DFT results

LaSc5Al4 (space group P4/mmm) by PBEsol → elastic constant C<sub>33</sub> 80.49 GPa, elastic constant C<sub>44</sub> 68.79 GPa, Poisson's ratio ν<sub>H</sub> in the Hill approximation 0.239, longitudinal sound velocity v<sub>l</sub> (polycrystalline) 5.598 km/s, transverse elastic wave velocity in the polycrystal 3.278 km/s, Debye temperature from elastic constants 394.1 K